Relaxed structures from a DFT study of Mo on Nb's site at the 1/2⟨111⟩ edge dislocation in Nb (Im-3m)

They can include metastable forms and reference structures, such as a clean host or a free molecule. Learned potentials proposed many of the starting structures, and made any amorphous part.

The defect in the dipole's cell (MoNb413), relaxed in PBEsol with the first 232 atoms held:
414
Lattice="32.6508 0 0 0.5205 27.8185 -2.6723 0 0 8.0168" pbc="T T T"
Nb 3.41 17.716 -1.375
Nb 6.192 17.789 -1.361
Nb 11.879 22.409 -1.353
Nb 11.954 26.943 -1.353
Nb 9.033 27.004 -1.351
Nb 8.995 17.804 -1.336
Nb 11.789 17.762 -1.32
Nb 6.155 22.422 -1.344
Nb 9.017 22.437 -1.348
Nb 3.171 26.859 -1.346
Nb 6.121 26.969 -1.348
Nb 3.302 5.685 -0.053
Nb 6.39 5.885 -0.086
Nb 15.481 1.141 0.003
Nb 3.584 1.307 -0.032
Nb 12.477 1.31 0.004
Nb 6.557 1.438 -0.029
Nb 9.505 1.443 -0.002
Nb 21.5 5.403 -0.008
Nb 27.224 5.407 -0.016
Nb 18.624 5.462 0.002
Nb 30.104 5.469 -0.021
Nb 0.351 5.561 -0.037
Nb 15.724 5.557 0.021
Nb 12.765 5.692 0.037
Nb 21.573 10.046 -0.038
Nb 24.371 10.016 -0.019
Nb 27.172 10.042 0.006
Nb 18.805 10.137 -0.041
Nb 29.946 10.129 0.016
Nb 16.091 10.279 -0.03
Nb 32.67 10.267 0.012
Nb 2.693 10.448 0
Nb 13.425 10.468 -0.014
Nb 5.356 10.669 -0.003
Nb 10.761 10.688 -0.009
Nb 8.059 10.792 -0.005
Nb 2.559 15.285 -0.034
Nb 13.566 15.306 0.016
Nb 5.293 15.411 -0.029
Nb 10.831 15.423 0.014
Nb 8.061 15.461 -0.008
Nb 5.227 20.105 -0.019
Nb 8.063 20.132 -0.009
Nb 10.899 20.116 -0.001
Nb 13.72 20.061 -0.001
Nb 13.863 24.626 -0.031
Nb 5.172 24.683 -0.001
Nb 8.065 24.728 -0.011
Nb 10.952 24.707 -0.021
Nb 9.659 5.895 0.06
Nb 4.67 8.166 1.25
Nb 7.227 8.385 1.241
Nb 17.57 3.249 1.349
Nb 32.135 3.3 1.299
Nb 2.482 3.455 1.286
Nb 5.515 3.633 1.29
Nb 8.533 3.694 1.328
Nb 20.587 7.726 1.312
Nb 23.418 7.691 1.316
Nb 26.255 7.699 1.328
Nb 29.085 7.746 1.334
Nb 17.778 7.8 1.318
Nb 31.895 7.833 1.331
Nb 15.009 7.916 1.344
Nb 2.006 7.959 1.305
Nb 17.977 12.588 1.302
Nb 31.684 12.628 1.341
Nb 1.711 12.812 1.332
Nb 15.299 12.77 1.318
Nb 4.395 12.996 1.317
Nb 12.624 12.958 1.338
Nb 7.131 13.103 1.322
Nb 9.905 13.091 1.343
Nb 4.333 17.747 1.3
Nb 7.125 17.8 1.319
Nb 9.928 17.796 1.343
Nb 4.239 22.39 1.33
Nb 7.11 22.431 1.327
Nb 9.97 22.432 1.323
Nb 12.837 22.391 1.317
Nb 4.16 26.903 1.324
Nb 12.938 26.906 1.319
Nb 7.095 26.991 1.324
Nb 10.002 26.994 1.32
Nb 14.587 3.4 1.363
Nb 11.556 3.588 1.361
Nb 12.324 8.103 1.392
Nb 9.76 8.363 1.449
Nb 12.713 17.734 1.354
Nb 1.583 1.199 2.643
Nb 4.579 1.356 2.639
Nb 7.54 1.46 2.65
Nb 31.067 5.497 2.647
Nb 1.327 5.598 2.631
Nb 4.307 5.744 2.611
Nb 7.445 5.911 2.619
Nb 22.504 10.029 2.639
Nb 19.723 10.1 2.63
Nb 16.988 10.227 2.637
Nb 3.465 15.334 2.638
Nb 6.213 15.436 2.649
Nb 11.918 24.685 2.648
Nb 13.477 1.254 2.675
Nb 10.491 1.409 2.674
Nb 19.585 5.438 2.669
Nb 22.454 5.392 2.662
Nb 28.182 5.424 2.655
Nb 16.697 5.521 2.687
Nb 13.761 5.641 2.702
Nb 10.708 5.841 2.738
Nb 25.306 10.019 2.662
Nb 28.101 10.064 2.683
Nb 30.86 10.171 2.688
Nb 0.913 10.322 2.68
Nb 14.311 10.4 2.653
Nb 3.578 10.52 2.668
Nb 11.655 10.622 2.663
Nb 6.257 10.727 2.669
Nb 8.96 10.781 2.669
Nb 14.467 15.253 2.684
Nb 11.748 15.392 2.689
Nb 8.987 15.458 2.673
Nb 6.172 20.118 2.656
Nb 9.008 20.131 2.667
Nb 11.842 20.102 2.672
Nb 6.139 24.705 2.668
Nb 9.026 24.729 2.659
Nb 5.519 8.267 3.889
Nb 0.478 3.348 3.967
Nb 15.587 3.345 4.031
Nb 3.492 3.516 3.958
Nb 12.568 3.525 4.036
Nb 6.523 3.672 3.973
Nb 9.539 3.677 4.014
Nb 21.529 7.71 3.985
Nb 24.364 7.689 3.992
Nb 27.2 7.711 4.003
Nb 18.711 7.77 3.987
Nb 30.025 7.771 4.008
Nb 0.172 7.871 3.996
Nb 15.926 7.873 4.006
Nb 2.905 8.016 3.965
Nb 13.208 8.029 4.043
Nb 8.07 8.384 3.988
Nb 16.19 12.708 3.986
Nb 32.579 12.689 4.011
Nb 2.602 12.876 4
Nb 13.518 12.897 4.004
Nb 5.299 13.046 3.986
Nb 8.057 13.111 4.001
Nb 10.819 13.059 4.019
Nb 13.632 17.699 4.026
Nb 5.261 17.772 3.977
Nb 8.06 17.805 4
Nb 10.86 17.782 4.021
Nb 5.198 22.408 4.001
Nb 8.063 22.436 3.999
Nb 10.923 22.423 3.994
Nb 5.144 26.94 3.997
Nb 13.928 26.86 3.991
Nb 8.065 27.003 3.995
Nb 10.976 26.972 3.992
Nb 10.613 8.295 4.126
Nb 14.479 1.197 5.348
Nb 2.585 1.254 5.315
Nb 5.571 1.402 5.312
Nb 11.483 1.362 5.349
Nb 8.523 1.462 5.334
Nb 20.543 5.418 5.339
Nb 23.407 5.386 5.333
Nb 26.268 5.395 5.329
Nb 29.142 5.445 5.326
Nb 32.032 5.528 5.313
Nb 2.31 5.639 5.299
Nb 5.342 5.82 5.266
Nb 23.437 10.02 5.318
Nb 26.24 10.027 5.343
Nb 20.645 10.069 5.304
Nb 17.893 10.18 5.306
Nb 15.199 10.337 5.321
Nb 1.804 10.383 5.349
Nb 12.541 10.544 5.335
Nb 4.464 10.599 5.34
Nb 9.86 10.743 5.339
Nb 7.158 10.771 5.339
Nb 1.658 15.23 5.313
Nb 4.376 15.377 5.312
Nb 7.136 15.454 5.328
Nb 4.285 20.088 5.324
Nb 7.117 20.128 5.332
Nb 9.954 20.126 5.343
Nb 12.782 20.083 5.344
Nb 4.203 24.656 5.346
Nb 7.102 24.72 5.337
Nb 9.988 24.722 5.328
Nb 12.888 24.658 5.317
Nb 17.661 5.49 5.352
Nb 14.746 5.596 5.37
Nb 11.752 5.76 5.393
Nb 8.58 5.912 5.356
Nb 29.026 10.093 5.359
Nb 31.768 10.217 5.36
Nb 15.363 15.196 5.351
Nb 9.91 15.445 5.353
Nb 12.66 15.353 5.362
Nb 31.147 3.257 6.648
Nb 1.477 3.4 6.634
Nb 4.504 3.579 6.631
Nb 3.794 8.084 6.621
Nb 6.368 8.347 6.551
Nb 16.581 3.294 6.699
Nb 13.58 3.459 6.709
Nb 10.547 3.64 6.699
Nb 7.53 3.692 6.659
Nb 19.647 7.746 6.658
Nb 22.473 7.699 6.658
Nb 25.31 7.691 6.669
Nb 28.143 7.726 6.677
Nb 16.848 7.834 6.669
Nb 30.961 7.8 6.679
Nb 1.093 7.912 6.66
Nb 14.101 7.968 6.701
Nb 8.903 8.386 6.742
Nb 17.082 12.647 6.652
Nb 0.82 12.751 6.68
Nb 14.409 12.833 6.669
Nb 3.497 12.938 6.667
Nb 11.725 13.014 6.689
Nb 6.211 13.083 6.66
Nb 8.982 13.107 6.681
Nb 11.458 8.194 6.768
Nb 22.578 17.087 -1.355
Nb 25.276 17.067 -1.353
Nb 27.969 17.212 -1.356
Nb 19.896 17.292 -1.352
Nb 30.633 17.421 -1.361
Nb 0.669 17.587 -1.373
Nb 20.686 22.068 -1.408
Nb 17.681 22.241 -1.385
Nb 14.761 22.345 -1.367
Nb 20.937 26.468 -1.362
Nb 17.935 26.639 -1.361
Nb 14.927 26.808 -1.356
Nb 17.238 17.502 -1.337
Nb 14.544 17.658 -1.321
Nb 23.873 21.929 -1.338
Nb 27.068 21.984 -1.276
Nb 30.102 22.166 -1.305
Nb 33.037 22.278 -1.325
Nb 3.278 22.366 -1.34
Nb 23.897 26.36 -1.345
Nb 26.842 26.408 -1.322
Nb 29.825 26.553 -1.325
Nb 32.83 26.711 -1.334
Nb 21.815 19.527 -0.145
Nb 19.224 19.808 -0.062
Nb 19.855 24.304 -0.05
Nb 24.352 0.814 -0.006
Nb 21.439 0.856 -0.001
Nb 27.272 0.875 -0.01
Nb 18.484 0.973 -0.003
Nb 30.235 0.994 -0.013
Nb 0.583 1.146 -0.026
Nb 24.36 5.384 -0.013
Nb 24.382 14.72 -0.019
Nb 21.623 14.773 -0.034
Nb 27.136 14.775 -0.005
Nb 18.924 14.941 -0.02
Nb 29.836 14.93 -0.014
Nb 16.252 15.133 0
Nb 32.514 15.112 -0.026
Nb 24.364 19.486 0.006
Nb 29.527 19.788 0.029
Nb 32.258 19.935 -0.007
Nb 2.403 20.039 -0.022
Nb 16.507 19.965 -0.021
Nb 22.88 24.15 -0.027
Nb 25.888 24.108 0.037
Nb 28.92 24.285 0.032
Nb 16.833 24.491 -0.045
Nb 31.934 24.455 0.023
Nb 2.25 24.589 0.008
Nb 26.916 19.548 0.104
Nb 21.759 21.978 1.239
Nb 20.501 3.141 1.341
Nb 23.393 3.093 1.329
Nb 26.28 3.111 1.319
Nb 29.188 3.185 1.311
Nb 20.693 12.441 1.294
Nb 23.453 12.369 1.309
Nb 26.223 12.383 1.332
Nb 28.973 12.475 1.344
Nb 23.477 17.058 1.315
Nb 26.174 17.106 1.317
Nb 20.784 17.21 1.321
Nb 28.855 17.286 1.316
Nb 18.127 17.439 1.33
Nb 31.524 17.481 1.307
Nb 1.576 17.634 1.296
Nb 15.45 17.612 1.348
Nb 18.669 22.194 1.28
Nb 1.353 22.311 1.342
Nb 15.726 22.315 1.298
Nb 21.93 26.412 1.317
Nb 24.877 26.357 1.339
Nb 27.833 26.45 1.348
Nb 18.941 26.577 1.313
Nb 30.826 26.606 1.344
Nb 1.179 26.762 1.334
Nb 15.929 26.752 1.314
Mo 24.995 21.958 1.36
Nb 28.082 22.056 1.39
Nb 31.088 22.207 1.36
Nb 22.666 19.456 2.538
Nb 22.538 14.741 2.641
Nb 19.819 14.877 2.646
Nb 0.758 15.172 2.643
Nb 20.11 19.733 2.588
Nb 17.424 19.922 2.639
Nb 23.909 24.088 2.639
Nb 20.872 24.233 2.622
Nb 17.833 24.433 2.622
Nb 14.847 24.587 2.637
Nb 22.416 0.827 2.67
Nb 25.323 0.823 2.663
Nb 19.476 0.925 2.67
Nb 28.252 0.905 2.662
Nb 31.231 1.042 2.655
Nb 16.486 1.081 2.674
Nb 25.313 5.387 2.657
Nb 25.305 14.726 2.66
Nb 28.042 14.819 2.666
Nb 30.729 14.991 2.654
Nb 17.143 15.071 2.666
Nb 25.199 19.489 2.722
Nb 27.773 19.628 2.749
Nb 30.426 19.845 2.687
Nb 0.534 19.973 2.658
Nb 14.652 20.037 2.668
Nb 3.343 20.065 2.651
Nb 26.916 24.187 2.701
Nb 29.933 24.35 2.704
Nb 32.927 24.505 2.69
Nb 3.228 24.625 2.676
Nb 22.788 21.923 3.922
Nb 19.669 22.141 3.943
Nb 21.467 3.117 4.009
Nb 24.354 3.09 3.998
Nb 27.245 3.13 3.988
Nb 18.553 3.205 4.019
Nb 30.164 3.218 3.98
Nb 21.609 12.407 3.969
Nb 24.376 12.364 3.989
Nb 27.144 12.405 4.01
Nb 18.877 12.531 3.969
Nb 29.881 12.521 4.017
Nb 21.678 17.141 3.995
Nb 24.378 17.05 3.988
Nb 27.075 17.149 3.989
Nb 19.013 17.369 3.997
Nb 29.744 17.356 3.988
Nb 32.421 17.536 3.975
Nb 16.348 17.561 4.014
Nb 2.49 17.678 3.968
Nb 26.023 21.95 4.033
Nb 29.11 22.118 4.043
Nb 32.066 22.245 4.026
Nb 2.316 22.34 4.009
Nb 16.701 22.28 3.963
Nb 13.798 22.371 3.984
Nb 22.915 26.376 3.99
Nb 25.857 26.378 4.019
Nb 19.941 26.52 3.983
Nb 28.828 26.505 4.024
Nb 16.932 26.696 3.984
Nb 31.829 26.66 4.015
Nb 2.177 26.812 4.002
Nb 20.974 19.638 5.228
Nb 23.383 0.814 5.342
Nb 26.292 0.843 5.336
Nb 20.462 0.882 5.344
Nb 29.241 0.949 5.333
Nb 17.488 1.025 5.344
Nb 32.232 1.094 5.322
Nb 23.459 14.724 5.32
Nb 26.224 14.743 5.336
Nb 20.717 14.819 5.312
Nb 28.942 14.869 5.335
Nb 18.034 15.007 5.332
Nb 31.621 15.052 5.322
Nb 23.529 19.447 5.265
Nb 18.332 19.872 5.298
Nb 31.337 19.894 5.348
Nb 1.467 20.008 5.325
Nb 15.583 20.004 5.333
Nb 24.892 24.125 5.345
Nb 21.883 24.182 5.3
Nb 18.845 24.374 5.292
Nb 15.838 24.542 5.304
Nb 26.061 19.484 5.445
Nb 28.639 19.717 5.392
Nb 27.909 24.23 5.379
Nb 30.933 24.405 5.374
Nb 1.266 24.549 5.357
Nb 22.53 12.383 6.647
Nb 19.782 12.482 6.639
Nb 22.43 3.101 6.677
Nb 25.316 3.098 6.666
Nb 19.528 3.172 6.688
Nb 28.214 3.155 6.658
Nb 25.301 12.368 6.669
Nb 28.06 12.435 6.687
Nb 30.783 12.573 6.688

The defect in the dipole's cell (MoNb413), relaxed in PBEsol with the first 230 atoms held:
414
Lattice="32.6508 0 0 0.5205 27.8185 -2.6723 0 0 8.0168" pbc="T T T"
Nb 25.284 17.039 -1.354
Nb 22.582 17.095 -1.353
Nb 23.793 21.912 -1.389
Nb 20.648 22.086 -1.402
Nb 17.668 22.239 -1.383
Nb 23.89 26.363 -1.35
Nb 20.927 26.477 -1.362
Nb 17.927 26.644 -1.361
Nb 14.924 26.809 -1.356
Nb 19.906 17.304 -1.349
Nb 17.246 17.505 -1.334
Nb 26.84 26.405 -1.327
Nb 3.302 5.685 -0.053
Nb 6.39 5.885 -0.086
Nb 21.847 19.557 -0.133
Nb 19.237 19.814 -0.052
Nb 19.835 24.319 -0.05
Nb 24.354 0.816 -0.009
Nb 21.44 0.858 -0.006
Nb 27.271 0.87 -0.011
Nb 18.482 0.978 -0.004
Nb 15.481 1.141 0.003
Nb 12.477 1.31 0.004
Nb 21.5 5.403 -0.008
Nb 24.36 5.384 -0.013
Nb 27.224 5.407 -0.016
Nb 18.624 5.462 0.002
Nb 30.104 5.469 -0.021
Nb 0.351 5.561 -0.037
Nb 15.724 5.557 0.021
Nb 12.765 5.692 0.037
Nb 21.573 10.046 -0.038
Nb 24.371 10.016 -0.019
Nb 27.172 10.042 0.006
Nb 18.805 10.137 -0.041
Nb 29.946 10.129 0.016
Nb 16.091 10.279 -0.03
Nb 13.425 10.468 -0.014
Nb 24.377 14.71 -0.019
Nb 21.621 14.776 -0.034
Nb 27.14 14.761 -0.001
Nb 18.927 14.946 -0.017
Nb 16.256 15.135 0.001
Nb 24.396 19.438 -0.031
Nb 25.882 24.14 0.009
Nb 22.866 24.154 -0.032
Nb 16.822 24.494 -0.044
Nb 9.659 5.895 0.06
Nb 4.67 8.166 1.25
Nb 7.227 8.385 1.241
Nb 20.5 3.145 1.339
Nb 23.394 3.094 1.328
Nb 26.281 3.11 1.319
Nb 17.57 3.249 1.349
Nb 29.187 3.184 1.31
Nb 32.135 3.3 1.299
Nb 2.482 3.455 1.286
Nb 5.515 3.633 1.29
Nb 8.533 3.694 1.328
Nb 20.587 7.726 1.312
Nb 23.418 7.691 1.316
Nb 26.255 7.699 1.328
Nb 29.085 7.746 1.334
Nb 17.778 7.8 1.318
Nb 31.895 7.833 1.331
Nb 15.009 7.916 1.344
Nb 2.006 7.959 1.305
Nb 20.691 12.442 1.295
Nb 23.449 12.367 1.309
Nb 26.223 12.377 1.333
Nb 28.975 12.471 1.346
Nb 17.977 12.588 1.302
Nb 15.299 12.77 1.318
Nb 23.482 17.05 1.316
Nb 26.185 17.077 1.317
Nb 20.791 17.225 1.321
Nb 18.135 17.444 1.333
Nb 24.929 21.908 1.348
Nb 21.684 22.006 1.252
Nb 18.651 22.197 1.285
Nb 21.92 26.427 1.311
Nb 24.873 26.358 1.333
Nb 27.831 26.449 1.347
Nb 18.929 26.586 1.311
Nb 15.924 26.755 1.314
Nb 14.587 3.4 1.363
Nb 11.556 3.588 1.361
Nb 12.324 8.103 1.392
Nb 9.76 8.363 1.449
Nb 22.695 19.476 2.53
Nb 31.067 5.497 2.647
Nb 1.327 5.598 2.631
Nb 4.307 5.744 2.611
Nb 7.445 5.911 2.619
Nb 22.504 10.029 2.639
Nb 19.723 10.1 2.63
Nb 16.988 10.227 2.637
Nb 22.532 14.739 2.639
Nb 19.82 14.884 2.649
Nb 20.125 19.745 2.602
Nb 17.428 19.921 2.644
Nb 20.848 24.253 2.623
Nb 17.82 24.44 2.623
Nb 22.415 0.834 2.666
Nb 25.322 0.824 2.663
Nb 19.474 0.93 2.667
Nb 28.252 0.904 2.662
Nb 16.484 1.085 2.673
Nb 13.477 1.254 2.675
Nb 19.585 5.438 2.669
Nb 22.454 5.392 2.662
Nb 25.314 5.388 2.658
Nb 28.182 5.424 2.655
Nb 16.697 5.521 2.687
Nb 13.761 5.641 2.702
Nb 10.708 5.841 2.738
Nb 25.306 10.019 2.662
Nb 28.101 10.064 2.683
Nb 30.86 10.171 2.688
Nb 14.311 10.4 2.653
Nb 11.655 10.622 2.663
Nb 25.303 14.714 2.66
Nb 17.146 15.073 2.667
Nb 25.23 19.433 2.723
Nb 23.873 24.131 2.653
Nb 26.89 24.174 2.693
Nb 5.519 8.267 3.889
Nb 22.733 21.94 3.919
Nb 21.468 3.121 4.008
Nb 24.356 3.092 3.997
Nb 27.246 3.13 3.988
Nb 18.552 3.208 4.018
Nb 30.165 3.218 3.98
Nb 0.478 3.348 3.967
Nb 15.587 3.345 4.031
Nb 12.568 3.525 4.036
Nb 6.523 3.672 3.973
Nb 9.539 3.677 4.014
Nb 21.529 7.71 3.985
Nb 24.364 7.689 3.992
Nb 27.2 7.711 4.003
Nb 18.711 7.77 3.987
Nb 30.025 7.771 4.008
Nb 0.172 7.871 3.996
Nb 15.926 7.873 4.006
Nb 2.905 8.016 3.965
Nb 13.208 8.029 4.043
Nb 8.07 8.384 3.988
Nb 21.606 12.408 3.969
Nb 24.373 12.36 3.989
Nb 27.144 12.4 4.012
Nb 18.876 12.534 3.97
Nb 16.19 12.708 3.986
Nb 24.383 17.029 3.989
Nb 21.682 17.154 3.994
Nb 19.022 17.378 4
Nb 16.354 17.561 4.016
Nb 19.643 22.148 3.95
Nb 16.693 22.278 3.967
Nb 22.907 26.388 3.986
Nb 25.856 26.374 4.014
Nb 19.931 26.53 3.982
Nb 16.925 26.699 3.984
Nb 10.613 8.295 4.126
Nb 26.003 21.923 4.066
Nb 23.555 19.439 5.239
Nb 20.999 19.66 5.246
Nb 23.385 0.819 5.338
Nb 26.294 0.843 5.334
Nb 20.46 0.89 5.339
Nb 29.24 0.946 5.333
Nb 17.484 1.03 5.343
Nb 14.479 1.197 5.348
Nb 20.543 5.418 5.339
Nb 23.407 5.386 5.333
Nb 26.268 5.395 5.329
Nb 29.142 5.445 5.326
Nb 32.032 5.528 5.313
Nb 2.31 5.639 5.299
Nb 5.342 5.82 5.266
Nb 23.437 10.02 5.318
Nb 26.24 10.027 5.343
Nb 20.645 10.069 5.304
Nb 17.893 10.18 5.306
Nb 15.199 10.337 5.321
Nb 12.541 10.544 5.335
Nb 23.452 14.719 5.317
Nb 26.226 14.729 5.34
Nb 20.717 14.826 5.315
Nb 18.036 15.011 5.334
Nb 18.34 19.873 5.304
Nb 24.876 24.126 5.34
Nb 21.859 24.197 5.301
Nb 18.825 24.383 5.294
Nb 15.83 24.543 5.306
Nb 17.661 5.49 5.352
Nb 14.746 5.596 5.37
Nb 11.752 5.76 5.393
Nb 8.58 5.912 5.356
Nb 29.026 10.093 5.359
Nb 31.768 10.217 5.36
Nb 26.088 19.455 5.444
Nb 31.147 3.257 6.648
Nb 1.477 3.4 6.634
Nb 3.794 8.084 6.621
Nb 6.368 8.347 6.551
Nb 22.526 12.383 6.646
Nb 19.78 12.485 6.64
Nb 22.432 3.104 6.676
Nb 25.318 3.097 6.667
Nb 19.529 3.174 6.687
Nb 28.215 3.155 6.657
Nb 16.581 3.294 6.699
Nb 13.58 3.459 6.709
Nb 10.547 3.64 6.699
Nb 7.53 3.692 6.659
Nb 19.647 7.746 6.658
Nb 22.473 7.699 6.658
Nb 25.31 7.691 6.669
Nb 28.143 7.726 6.677
Nb 16.848 7.834 6.669
Nb 30.961 7.8 6.679
Nb 1.093 7.912 6.66
Nb 14.101 7.968 6.701
Nb 8.903 8.386 6.742
Nb 25.299 12.364 6.67
Nb 28.062 12.431 6.688
Nb 17.082 12.647 6.652
Nb 14.409 12.833 6.669
Nb 11.458 8.194 6.768
Nb 27.982 17.198 -1.357
Nb 30.642 17.418 -1.365
Nb 0.676 17.592 -1.373
Nb 3.409 17.714 -1.379
Nb 14.758 22.343 -1.365
Nb 11.876 22.407 -1.351
Nb 11.952 26.942 -1.353
Nb 9.029 27 -1.352
Nb 14.545 17.658 -1.32
Nb 6.178 17.823 -1.342
Nb 8.989 17.808 -1.333
Nb 11.786 17.766 -1.318
Nb 27.052 21.976 -1.276
Nb 30.106 22.167 -1.313
Nb 33.043 22.277 -1.326
Nb 3.277 22.366 -1.346
Nb 6.14 22.384 -1.324
Nb 9.008 22.432 -1.345
Nb 29.824 26.548 -1.328
Nb 32.829 26.709 -1.334
Nb 3.173 26.855 -1.346
Nb 6.121 26.965 -1.35
Nb 30.234 0.992 -0.014
Nb 0.584 1.144 -0.026
Nb 3.586 1.306 -0.031
Nb 6.557 1.437 -0.03
Nb 9.505 1.443 -0.003
Nb 32.67 10.268 0.012
Nb 2.694 10.45 0
Nb 5.356 10.671 -0.003
Nb 10.76 10.689 -0.009
Nb 8.059 10.793 -0.005
Nb 29.843 14.925 -0.014
Nb 32.52 15.116 -0.027
Nb 2.562 15.292 -0.033
Nb 13.565 15.308 0.016
Nb 5.293 15.418 -0.028
Nb 10.826 15.428 0.015
Nb 8.056 15.467 -0.009
Nb 29.542 19.785 0.023
Nb 32.268 19.937 -0.011
Nb 2.445 20.037 -0.023
Nb 16.509 19.963 -0.017
Mo 5.227 20.101 -0.019
Nb 8.02 20.128 -0.008
Nb 10.893 20.117 0.002
Nb 13.718 20.062 -0.001
Nb 28.915 24.283 0.028
Nb 31.938 24.453 0.02
Nb 2.258 24.584 0.008
Nb 13.86 24.625 -0.031
Nb 5.172 24.676 -0.001
Nb 8.057 24.721 -0.012
Nb 10.945 24.703 -0.02
Nb 26.943 19.524 0.103
Nb 31.685 12.631 1.341
Nb 1.713 12.816 1.331
Nb 4.395 13.001 1.318
Nb 12.623 12.96 1.338
Nb 7.13 13.108 1.321
Nb 9.904 13.091 1.343
Nb 28.87 17.276 1.316
Nb 31.533 17.483 1.303
Nb 1.583 17.638 1.294
Nb 15.453 17.612 1.349
Nb 4.346 17.781 1.283
Nb 7.126 17.798 1.325
Nb 9.924 17.801 1.343
Nb 1.362 22.309 1.338
Nb 15.722 22.313 1.301
Nb 4.253 22.353 1.309
Nb 7.11 22.43 1.333
Nb 9.965 22.428 1.322
Nb 12.833 22.391 1.318
Nb 30.826 26.602 1.343
Nb 1.181 26.759 1.334
Nb 4.161 26.899 1.325
Nb 12.935 26.904 1.319
Nb 7.093 26.986 1.322
Nb 10 26.993 1.319
Nb 12.71 17.736 1.355
Nb 28.096 22.054 1.378
Nb 31.092 22.207 1.355
Nb 1.585 1.198 2.644
Nb 4.58 1.354 2.639
Nb 7.538 1.458 2.649
Nb 0.763 15.175 2.642
Nb 3.467 15.343 2.639
Nb 6.21 15.443 2.649
Nb 0.542 19.974 2.65
Nb 6.154 20.116 2.623
Nb 14.841 24.587 2.638
Nb 11.915 24.685 2.649
Nb 31.232 1.04 2.653
Nb 10.49 1.407 2.674
Nb 0.914 10.323 2.68
Nb 3.579 10.522 2.668
Nb 6.257 10.728 2.668
Nb 8.96 10.782 2.668
Nb 28.048 14.808 2.669
Nb 30.736 14.99 2.652
Nb 14.465 15.255 2.684
Nb 11.746 15.395 2.691
Nb 8.985 15.46 2.676
Nb 27.786 19.624 2.745
Nb 30.436 19.846 2.682
Nb 14.651 20.034 2.67
Nb 3.343 20.065 2.654
Nb 9.005 20.131 2.665
Nb 11.839 20.103 2.673
Nb 29.926 24.345 2.7
Nb 32.931 24.503 2.686
Nb 3.234 24.619 2.676
Nb 6.135 24.698 2.668
Nb 9.022 24.729 2.661
Nb 3.492 3.516 3.958
Nb 29.884 12.519 4.018
Nb 32.579 12.691 4.01
Nb 2.602 12.877 3.999
Nb 13.518 12.898 4.004
Nb 5.299 13.051 3.986
Nb 8.056 13.112 4.002
Nb 10.818 13.061 4.018
Nb 27.088 17.132 3.987
Nb 29.755 17.352 3.984
Nb 32.429 17.54 3.972
Nb 2.497 17.684 3.966
Nb 13.63 17.701 4.027
Nb 5.26 17.778 3.977
Nb 8.053 17.81 4.004
Nb 10.853 17.786 4.023
Nb 29.11 22.118 4.038
Nb 32.074 22.246 4.023
Nb 2.325 22.337 4.004
Nb 5.197 22.401 4.001
Nb 8.054 22.431 4.002
Nb 10.915 22.422 3.995
Nb 13.794 22.369 3.986
Nb 28.826 26.497 4.018
Nb 31.828 26.656 4.013
Nb 2.178 26.811 4.001
Nb 5.144 26.937 3.996
Nb 13.926 26.86 3.991
Nb 8.063 27.003 3.995
Nb 10.973 26.971 3.992
Nb 32.231 1.093 5.322
Nb 2.586 1.252 5.315
Nb 5.571 1.401 5.31
Nb 11.482 1.361 5.348
Nb 8.521 1.461 5.332
Nb 1.805 10.383 5.349
Nb 4.464 10.6 5.34
Nb 9.86 10.744 5.339
Nb 7.157 10.774 5.338
Nb 28.949 14.864 5.336
Nb 31.626 15.051 5.321
Nb 1.658 15.233 5.311
Nb 4.378 15.384 5.313
Nb 7.134 15.462 5.329
Nb 31.345 19.895 5.345
Nb 1.472 20.009 5.326
Nb 15.584 20.001 5.336
Nb 7.117 20.127 5.326
Nb 9.947 20.126 5.349
Nb 12.778 20.084 5.346
Nb 4.206 24.65 5.346
Nb 7.097 24.712 5.337
Nb 9.983 24.72 5.329
Nb 12.885 24.657 5.317
Nb 15.362 15.196 5.351
Nb 9.907 15.448 5.355
Nb 12.658 15.355 5.363
Nb 28.655 19.712 5.387
Nb 4.3 20.086 5.355
Nb 27.901 24.223 5.371
Nb 30.932 24.403 5.369
Nb 1.268 24.55 5.353
Nb 4.505 3.578 6.63
Nb 30.787 12.572 6.689
Nb 0.82 12.752 6.68
Nb 3.498 12.943 6.667
Nb 11.723 13.015 6.689
Nb 6.211 13.088 6.659
Nb 8.98 13.111 6.681
